DFT results

1. tetragonal ordered CaCu2Sn0.5Ge1.5 in P-4m2, no. 115: DFT (r2SCAN) absorption of a small sphere in water (400 to 700 nm) 24 μm²/μm³, absorption of a small sphere in water (700 to 1350 nm) 5.5 μm²/μm³